Computed values

At the harmonic transition-state theory on RPBE//rev-vdW-DF2 level, the surface reaction IrCl(CO)₃(ads) + H(ads) → Ir(CO)₃(ads) + HCl(ads) on Ir(111) shows a log10 of the forward rate constant in s⁻¹ at 200 °C, per site at unit coverages of 3.9, a log10 of the forward rate constant in s⁻¹ at 300 °C, per site at unit coverages of 5.6, a log10 of the forward rate constant in s⁻¹ at 400 °C, per site at unit coverages of 6.8 and a log10 of the site-normalized backward rate constant in s⁻¹ at unit coverages, 300 °C of 8.8.

At the harmonic transition-state theory on optB88-vdW//rev-vdW-DF2 level, the surface reaction Sc(CH₃)Br₂* + H* ⟶ ScBr₂* + CH₄* on the Al/Sc-terminated Al₃Sc(111) slab (remark: the same calculation in rev-vdW-DF2 missed its lab check on barriers; the saddle is only one stage's, and another may be higher; DFT didn't follow the whole path) shows a log10 of the forward rate constant in s⁻¹ at 200 °C, per site at unit coverages of 4.0, a log10 of the forward rate constant in s⁻¹ at 300 °C, per site at unit coverages of 5.7, a log10 of the forward rate constant in s⁻¹ at 400 °C, per site at unit coverages of 6.8 and a log10 of the site-normalized backward rate constant in s⁻¹ at unit coverages, 300 °C of 5.9.

At the harmonic transition-state theory on RPBE//rev-vdW-DF2 level, the reaction BO* → B* + O* on Si-terminated C54-TiSi₂(111) (remark: the surface itself rearranges) shows a lg(k_fwd/s⁻¹) at 200 °C of -2.7, a lg(k_fwd/s⁻¹) at 300 °C of -0.2, a lg(k_fwd/s⁻¹) at 400 °C of 1.5 and a log10 of the site-normalized backward rate constant in s⁻¹ at unit coverages, 300 °C of 0.4.

According to harmonic transition-state theory on r2SCAN+rVV10//rev-vdW-DF2, H abstraction from SiH₃N(C(CH₃)(NCH₃))(CH₃)* by the Si-terminated CoSi₂(111) surface to give SiH₂N(C(CH₃)(NCH₃))(CH₃)* and H* (remark: the same calculation in rev-vdW-DF2 missed its lab check on barriers; the saddle is mainly another motion than the bond's breaking) has a lg(k_fwd/s⁻¹) at 200 °C of 7.8, a lg(k_fwd/s⁻¹) at 300 °C of 8.6, a lg(k_fwd/s⁻¹) at 400 °C of 9.1, a log10 of the site-normalized backward rate constant in s⁻¹ at unit coverages, 300 °C of -7.4 and a log10 of the reactive sticking coefficient at 300 °C of -0.4.

At the harmonic transition-state theory on RPBE//rev-vdW-DF2 level, the reaction CH3CH2CH2CH2* → CH3CH2CH2CH* + H* on Al/Ir-terminated IrAl(110) shows a lg(k_fwd/s⁻¹) at 200 °C of 9.3, a lg(k_fwd/s⁻¹) at 300 °C of 10.1, a lg(k_fwd/s⁻¹) at 400 °C of 10.6 and a log10 of the site-normalized backward rate constant in s⁻¹ at unit coverages, 300 °C of 8.7.

At the harmonic transition-state theory on rev-vdW-DF2 level, SiI(CH₃)₃(ads) → Si(CH₃)₃(ads) + I(ads) on the Cu(111) surface (remark: this method missed its lab check on barriers) shows a lg(k_fwd/s⁻¹) at 200 °C of 5.0, a lg(k_fwd/s⁻¹) at 300 °C of 6.3, a lg(k_fwd/s⁻¹) at 400 °C of 7.2, a log10 of the site-normalized backward rate constant in s⁻¹ at unit coverages, 300 °C of 0.5 and a log10 of the reactive sticking coefficient at 300 °C of -4.4.

At the harmonic transition-state theory on r2SCAN+rVV10//rev-vdW-DF2 level, the reaction CH3OH* → CH3O* + H* on Si-terminated PtSi(011) (axes b < a < c) (remark: the same calculation in rev-vdW-DF2 missed its lab check on barriers) shows a lg(k_fwd/s⁻¹) at 200 °C of 10.6, a lg(k_fwd/s⁻¹) at 300 °C of 11.0, a lg(k_fwd/s⁻¹) at 400 °C of 11.2, a log10 of the site-normalized backward rate constant in s⁻¹ at unit coverages, 300 °C of -4.3 and a log10 of the reactive sticking coefficient at 300 °C of 0.0.

At the harmonic transition-state theory on rev-vdW-DF2 level, the reaction MoO2(CH3)F* → MoO2F* + CH3* on Mo(110) (remark: this method missed its lab check on barriers) shows a lg(k_fwd/s⁻¹) at 200 °C of 10.7, a lg(k_fwd/s⁻¹) at 300 °C of 11.2, a lg(k_fwd/s⁻¹) at 400 °C of 11.5 and a log10 of the site-normalized backward rate constant in s⁻¹ at unit coverages, 300 °C of 5.3.

At the harmonic transition-state theory on r2SCAN+rVV10//rev-vdW-DF2 level, the RhH(PF₃)₄* → RhH(PF₃)₃* + PF₃* reaction on silicon-terminated MnP-type RhSi(011) (axes b < a < c) (remark: the same calculation in rev-vdW-DF2 missed its lab check on barriers) shows a lg(k_fwd/s⁻¹) at 200 °C of 7.4, a lg(k_fwd/s⁻¹) at 300 °C of 8.3, a lg(k_fwd/s⁻¹) at 400 °C of 8.9, a log10 of the site-normalized backward rate constant in s⁻¹ at unit coverages, 300 °C of -14.0 and a log10 of the reactive sticking coefficient at 300 °C of -2.6.

According to harmonic transition-state theory on r2SCAN+rVV10//rev-vdW-DF2, the reaction CH3OH* → CH2OH* + H* on Rh(111) precovered with 7.0 Cl per nm² (1.01 nm² cell) (remark: the same calculation in rev-vdW-DF2 missed its lab check on clean surfaces' barriers; the slab's lower magnetic state isn't used) has a lg(k_fwd/s⁻¹) at 200 °C of 3.7, a lg(k_fwd/s⁻¹) at 300 °C of 5.2, a lg(k_fwd/s⁻¹) at 400 °C of 6.3, a log10 of the site-normalized backward rate constant in s⁻¹ at unit coverages, 300 °C of 8.9 and a log10(sr) at 300 °C, with sr the reactive sticking coefficient without blocking by the layer of -7.1.

According to harmonic transition-state theory on optB88-vdW//rev-vdW-DF2, CNH₂* dissociation into NH₂* and C* on the Hf/N-terminated HfN(100) surface (remark: the same calculation in rev-vdW-DF2 missed its lab check on barriers; the program warned about an electronic state) has a lg(k_fwd/s⁻¹) at 200 °C of 8.9, a lg(k_fwd/s⁻¹) at 300 °C of 9.7, a lg(k_fwd/s⁻¹) at 400 °C of 10.3 and a log10 of the site-normalized backward rate constant in s⁻¹ at unit coverages, 300 °C of 0.5.

At the harmonic transition-state theory on r2SCAN+rVV10//rev-vdW-DF2 level, CNH₂* -> CNH* + H* on γ-TiAl(110) with Al termination (remark: the same calculation in rev-vdW-DF2 missed its lab check on barriers; the slab's lower magnetic state isn't used) shows a lg(k_fwd/s⁻¹) at 200 °C of 1.2, a lg(k_fwd/s⁻¹) at 300 °C of 3.3, a lg(k_fwd/s⁻¹) at 400 °C of 4.8 and a log10 of the site-normalized backward rate constant in s⁻¹ at unit coverages, 300 °C of -0.7.

At the harmonic transition-state theory on optB88-vdW//rev-vdW-DF2 level, the surface reaction SiClOCH₃_ads → CH₃O_ads + SiCl_ads on NbSi₂(101̄2), Si termination (remark: the same calculation in rev-vdW-DF2 missed its lab check on barriers; the barrier may be too low, as DFT didn't follow the whole path) shows a lg(k_fwd/s⁻¹) at 200 °C of 10.6, a lg(k_fwd/s⁻¹) at 300 °C of 10.9, a lg(k_fwd/s⁻¹) at 400 °C of 11.2 and a log10 of the site-normalized backward rate constant in s⁻¹ at unit coverages, 300 °C of 6.2.

At the harmonic transition-state theory on r2SCAN+rVV10//rev-vdW-DF2 level, CoH(PF₃)* dissociation into CoH* and PF₃* on the Co/Si-terminated CoSi(100) surface (remark: the same calculation in rev-vdW-DF2 missed its lab check on barriers; the energy of spin polarization is rev-vdW-DF2's; no saddle, as the path falls straight to the products; the slab's lower magnetic state isn't used) shows a lg(k_fwd/s⁻¹) at 200 °C of 11.7, a lg(k_fwd/s⁻¹) at 300 °C of 11.8, a lg(k_fwd/s⁻¹) at 400 °C of 11.8 and a log10 of the site-normalized backward rate constant in s⁻¹ at unit coverages, 300 °C of 12.2.

At the harmonic transition-state theory on rev-vdW-DF2 level, the reaction AlHF2* → AlF2* + H* on Al/Rh-terminated RhAl(110) (remark: this method missed its lab check on barriers) shows a lg(k_fwd/s⁻¹) at 200 °C of 13.0, a lg(k_fwd/s⁻¹) at 300 °C of 13.1, a lg(k_fwd/s⁻¹) at 400 °C of 13.1, a log10 of the site-normalized backward rate constant in s⁻¹ at unit coverages, 300 °C of 12.7 and a log10 of the reactive sticking coefficient at 300 °C of 0.0.

At the harmonic transition-state theory on optB88-vdW//rev-vdW-DF2 level, the reaction Co(iPr-amd)2* → Co(iPr-amd)* + iPr-amd* on Co(0001) (iPr-amd: N,N'-diisopropylacetamidinate) (remark: the same calculation in rev-vdW-DF2 missed its lab check on barriers; DFT didn't follow the whole path) shows a lg(k_fwd/s⁻¹) at 200 °C of 4.3, a lg(k_fwd/s⁻¹) at 300 °C of 5.7, a lg(k_fwd/s⁻¹) at 400 °C of 6.7, a log10 of the site-normalized backward rate constant in s⁻¹ at unit coverages, 300 °C of 1.8 and a log10 of the reactive sticking coefficient at 300 °C of 0.0.

According to harmonic transition-state theory on r2SCAN+rVV10//rev-vdW-DF2, the surface reaction CH₃C(C)NCHC(ads) + O(ads) → CH₂C(C)NCHC(ads) + OH(ads) on Ni(111) (remark: the same calculation in rev-vdW-DF2 missed its lab check on barriers) has a log10 of the forward rate constant in s⁻¹ at 200 °C, per site at unit coverages of 0.7, a log10 of the forward rate constant in s⁻¹ at 300 °C, per site at unit coverages of 2.6, a log10 of the forward rate constant in s⁻¹ at 400 °C, per site at unit coverages of 4.0 and a log10 of the site-normalized backward rate constant in s⁻¹ at unit coverages, 300 °C of 8.2.

At the harmonic transition-state theory on RPBE//rev-vdW-DF2 level, dissociation of adsorbed CH₂CHC into CHCHC* and H* on Si-terminated Mo₃Si(110) shows a lg(k_fwd/s⁻¹) at 200 °C of 4.5, a lg(k_fwd/s⁻¹) at 300 °C of 6.0, a lg(k_fwd/s⁻¹) at 400 °C of 7.0 and a log10 of the site-normalized backward rate constant in s⁻¹ at unit coverages, 300 °C of 7.8.

According to harmonic transition-state theory on RPBE//rev-vdW-DF2, the reaction dmpd* + O* → CH3C(CH2)CC(CH2)CH3* + OH* on Ru(10-11) (dmpd: 2,4-dimethylpentadienyl) has a log10 of the forward rate constant in s⁻¹ at 200 °C, per site at unit coverages of -0.7, a log10 of the forward rate constant in s⁻¹ at 300 °C, per site at unit coverages of 1.8, a log10 of the forward rate constant in s⁻¹ at 400 °C, per site at unit coverages of 3.5 and a log10 of the site-normalized backward rate constant in s⁻¹ at unit coverages, 300 °C of 2.5.

At the harmonic transition-state theory on RPBE//rev-vdW-DF2 level, dissociation of adsorbed SiBrCl₃ into SiBrCl₂* and Cl* on Si-terminated Mo₅Si₃(110) (remark: the reactant is unbound in this method, so this means little) shows a lg(k_fwd/s⁻¹) at 200 °C of 3.9, a lg(k_fwd/s⁻¹) at 300 °C of 5.4 and a lg(k_fwd/s⁻¹) at 400 °C of 6.4.

At the harmonic transition-state theory on r2SCAN+rVV10//rev-vdW-DF2 level, dissociation of adsorbed CH₃CH(CH₂)CH₃ into CH₃C(CH₂)CH₃* and H* on Al-terminated RuAl(100) (remark: the same calculation in rev-vdW-DF2 missed its lab check on barriers) shows a lg(k_fwd/s⁻¹) at 200 °C of 3.4, a lg(k_fwd/s⁻¹) at 300 °C of 5.1, a lg(k_fwd/s⁻¹) at 400 °C of 6.3 and a log10 of the site-normalized backward rate constant in s⁻¹ at unit coverages, 300 °C of 10.8.

According to harmonic transition-state theory on r2SCAN+rVV10//rev-vdW-DF2, dissociation of adsorbed SiCl₂I into SiClI* and Cl* on Si-terminated t-WSi₂(112) (tetragonal) (remark: the same calculation in rev-vdW-DF2 missed its lab check on barriers; the saddle has no imaginary mode on a rigid slab) has a lg(k_fwd/s⁻¹) at 200 °C of 11.2, a lg(k_fwd/s⁻¹) at 300 °C of 11.4, a lg(k_fwd/s⁻¹) at 400 °C of 11.6 and a log10 of the site-normalized backward rate constant in s⁻¹ at unit coverages, 300 °C of 6.7.

At the harmonic transition-state theory on r2SCAN+rVV10//rev-vdW-DF2 level, dissociation of adsorbed TiCl₂ into TiCl* and Cl* on Al-terminated Al₃Ti(110) (remark: the same calculation in rev-vdW-DF2 missed its lab check on barriers) shows a lg(k_fwd/s⁻¹) at 200 °C of 4.5, a lg(k_fwd/s⁻¹) at 300 °C of 6.0, a lg(k_fwd/s⁻¹) at 400 °C of 7.0 and a log10 of the site-normalized backward rate constant in s⁻¹ at unit coverages, 300 °C of 10.7.

According to harmonic transition-state theory on r2SCAN+rVV10//rev-vdW-DF2, the reaction SiClN(C(CH3)(NCH3))(CH3)* → Me-amd* + SiCl* on Ni/Si-terminated NiSi(111) (Me-amd: N,N'-dimethylacetamidinate) (remark: the same calculation in rev-vdW-DF2 missed its lab check on barriers; no saddle, as the path falls straight to the products) has a lg(k_fwd/s⁻¹) at 200 °C of 13.0, a lg(k_fwd/s⁻¹) at 300 °C of 13.1, a lg(k_fwd/s⁻¹) at 400 °C of 13.1 and a log10 of the site-normalized backward rate constant in s⁻¹ at unit coverages, 300 °C of 3.5.

At the harmonic transition-state theory on RPBE//rev-vdW-DF2 level, the surface reaction CCCH₂CH(O)O(ads) + O(ads) → CCCHCH(O)O(ads) + OH(ads) on W(110) shows a log10 of the forward rate constant in s⁻¹ at 200 °C, per site at unit coverages of -10.3, a log10 of the forward rate constant in s⁻¹ at 300 °C, per site at unit coverages of -6.2, a log10 of the forward rate constant in s⁻¹ at 400 °C, per site at unit coverages of -3.4 and a log10 of the site-normalized backward rate constant in s⁻¹ at unit coverages, 300 °C of 7.3.

According to harmonic transition-state theory on RPBE//rev-vdW-DF2, the elementary step CH₂C(C)NH₂* → CH₂CC* + NH₂* on the Mo/N termination of β-Mo₂N(001) (remark: the program warned about an electronic state) has a lg(k_fwd/s⁻¹) at 200 °C of 3.7, a lg(k_fwd/s⁻¹) at 300 °C of 5.5, a lg(k_fwd/s⁻¹) at 400 °C of 6.8 and a log10 of the site-normalized backward rate constant in s⁻¹ at unit coverages, 300 °C of 1.2.

According to harmonic transition-state theory on RPBE//rev-vdW-DF2, the reaction MoF5* + SiH3* → MoF4* + SiH3F* on Si-terminated hexagonal MoSi2(10-11) (remark: the surface itself rearranges; the barrier may be too low, as DFT didn't follow the whole path) has a log10 of the forward rate constant in s⁻¹ at 200 °C, per site at unit coverages of 3.5, a log10 of the forward rate constant in s⁻¹ at 300 °C, per site at unit coverages of 5.3, a log10 of the forward rate constant in s⁻¹ at 400 °C, per site at unit coverages of 6.5 and a log10 of the site-normalized backward rate constant in s⁻¹ at unit coverages, 300 °C of 2.1.

At the harmonic transition-state theory on rev-vdW-DF2 level, the step in which adsorbed Al(C₂H₅)₂ and adsorbed CuCl react to give adsorbed Al(C₂H₅)₂Cl and adsorbed Cu on Al-terminated θ-CuAl₂(001) (remark: this method missed its lab check on barriers) shows a log10 of the forward rate constant in s⁻¹ at 200 °C, per site at unit coverages of 7.8, a log10 of the forward rate constant in s⁻¹ at 300 °C, per site at unit coverages of 8.6 and a log10 of the forward rate constant in s⁻¹ at 400 °C, per site at unit coverages of 9.2.

At the harmonic transition-state theory on optB88-vdW//rev-vdW-DF2 level, the reaction TaBr5* + AlH2* → TaBr4* + AlH2Br* on Al-terminated Al3Ta(110) (remark: the same calculation in rev-vdW-DF2 missed its lab check on barriers; only an estimate, as no saddle converged) shows a log10 of the forward rate constant in s⁻¹ at 200 °C, per site at unit coverages of 12.8, a log10 of the forward rate constant in s⁻¹ at 300 °C, per site at unit coverages of 12.7, a log10 of the forward rate constant in s⁻¹ at 400 °C, per site at unit coverages of 12.7 and a log10 of the site-normalized backward rate constant in s⁻¹ at unit coverages, 300 °C of -1.1.

According to harmonic transition-state theory on optB88-vdW//rev-vdW-DF2, CH₃CH(CH₃)O* + NH₃* → CH₃CH(CH₃)OH* + NH₂* on TiN(100) (N/Ti termination) (remark: the same calculation in rev-vdW-DF2 missed its lab check on barriers; the saddle has no imaginary mode on a rigid slab) has a log10 of the forward rate constant in s⁻¹ at 200 °C, per site at unit coverages of 2.5, a log10 of the forward rate constant in s⁻¹ at 300 °C, per site at unit coverages of 4.4 and a log10 of the forward rate constant in s⁻¹ at 400 °C, per site at unit coverages of 5.8.

According to harmonic transition-state theory on optB88-vdW//rev-vdW-DF2, CH₃CH(CH₃)NCH* dissociation into CH₃CH(CH₃)N* and CH* on the Al/Ni-terminated NiAl(110) surface (remark: the same calculation in rev-vdW-DF2 missed its lab check on barriers) has a lg(k_fwd/s⁻¹) at 200 °C of 2.4, a lg(k_fwd/s⁻¹) at 300 °C of 4.2, a lg(k_fwd/s⁻¹) at 400 °C of 5.5 and a log10 of the site-normalized backward rate constant in s⁻¹ at unit coverages, 300 °C of 1.1.

At the harmonic transition-state theory on optB88-vdW//rev-vdW-DF2 level, CH₂C(CH₂)NH* dissociation to CH₂C(CH₂)N* + H* on Ni-terminated δ-Ni₂Si(100) (cell axes ordered b < a < c) (remark: the same calculation in rev-vdW-DF2 missed its lab check on barriers) shows a lg(k_fwd/s⁻¹) at 200 °C of 2.4, a lg(k_fwd/s⁻¹) at 300 °C of 4.3, a lg(k_fwd/s⁻¹) at 400 °C of 5.6 and a log10 of the site-normalized backward rate constant in s⁻¹ at unit coverages, 300 °C of 5.1.